First-principles data

compound	space group	case	theory	remark	result
monoclinic CoNiGeSi	No. 4	biaxial ε∥ = +1.5%, (010) plane	RPBE	-	D(E) averaged from about 0.2 eV below to about 0.2 eV above EF 0.458 states/eV per atom
rhombohedral calcium nitride chloride	No. 166	-3% strain applied along the [0001] axis	PBEsol	-	average lateral strain 0.595 %
monoclinic Hf3IrSi4 (hafnium iridium silicide)	No. 6	-	PBEsol	-	ρ 10.99 g/cm³; mean nearest-neighbour distance 2.539 Å; length of lattice vector a 5.131 Å; b 3.825 Å; lattice parameter c 6.476 Å; conventional unit-cell parameter β 92.40 °
cubic Sr2HfSnO6 (strontium hafnium tin oxide)	No. 225	-	PBE	-	length of lattice vector a 8.253 Å; ρ 6.717 g/cm³; mean nearest-neighbour distance 2.230 Å
tetragonal WMoS6 (tungsten molybdenum sulfide)	No. 99	-	PET-MAD-S 1.6 (machine-learned potential)	doubtful: it relaxed to a cell whose proportions differ from the given one's by over 8%	G_VRH 23.73 GPa; modulus of elasticity (Hill average) 60.40 GPa; single-crystal elastic constant C11 136.0 GPa; single-crystal elastic constant C12 93.79 GPa; single-crystal elastic constant C13 11.65 GPa; single-crystal elastic constant C33 32.16 GPa
Cs2NaLaCl6	P4/mmm	-	r2SCAN	doubtful	hole conductivity effective mass (directional harmonic mean) 5.098 mₑ
orthorhombic intermetallic Fe5Ni3	No. 65	biaxial ε∥ = -2.4%, (100) plane	SevenNet-l3i5 (machine-learned potential)	-	volume per atom 11.0 Å^3/atom
nickel bromide	-	free-standing 2D crystal, uniaxially strained in-plane by +2%, normal to a shortest lattice vector, remaining dimensions unchanged	PBEsol	-	mean nearest-neighbour distance 2.501 Å; thickness between the outermost atoms 2.736 Å; smallest first-neighbour distance of nickel 2.501 Å; d_max from Ni to its first coordination shell 2.521 Å
Ga4Te2SeS	P3m1	-	r2SCAN+D3(BJ)	-	electron effective mass m* 0.13 mₑ
monoclinic InGaAl2O6 (indium gallium aluminum oxide)	No. 8	biaxial ε∥ = -0.75%, (010) plane	PBEsol	-	d_max from Al to its first coordination shell 2.038 Å; lattice strain Δd/d0 of the (010) planes 0.472 %
trigonal selenium	No. 152	uniaxially strained by +2% along [11-20], zero transverse strain	PBE+D3(BJ)	-	electron effective mass m* 0.11 mₑ
monoclinic YSc2GaN4 (yttrium scandium gallium nitride)	No. 12	uniaxially strained by -3.6% along [001], zero transverse strain	PBEsol	doubtful: the gap is so narrow that the bands may be crossed or inverted	calculated direct gap Eg,dir 0.110 eV